DFT results

α-SnO [P4/nmm], 2D form, 3 monolayers by PBE+D3(BJ) => energy of cleavage 0.58 J/m^2
Na2Li2TeSe [R3m], (11-20) surface, 4.7 Å film by PBEsol+D3(BJ) (remark: doubtful: it includes the strain energy of another functional's geometry) => surface energy per unit area 0.43 J/m^2
rhombohedral Sb₂SSeTe [R3m], neutral Se_{S}, 35-atom host supercell, chemical potentials taken from the elemental phases by PBE+D3(BJ) => formation energy E_f 0.20 eV
Si4GeC3 [P-43m] by PET-OMat-S (machine-learned potential) => vt (polycrystal) 5.641 km s⁻¹, elastic-constant Debye temperature TD 791.9 K
monoclinic ordered Ge₁.₅Si₁.₅N₄ [C2], Al_{Si} (site 1 of 2), 1 out of 6 by DFT-PBE => net spin magnetisation per cell 0.999 μ_B, largest on-site spin moment 0.075 μ_B
Pd [Fm-3m], (110) surface, 5.5 Å film by PBE+rVV10L (remark: doubtful: it includes the strain energy of another functional's geometry) => surface energy per unit area 2.00 J/m^2 [expt.: Pd (fcc, Fm-3m): mean surface energy = 2.1 J/m²]
Sn3Pb3Ge6Si8 [Pm] by PET-MAD-S 1.6 (machine-learned potential) => atomic volume 26.1 Å3/atom
monoclinic HfZrTa₂Te₈ [P2/m] by PBE+D3(BJ) => avg. distance from Ta to its 6 NNs 2.805 Å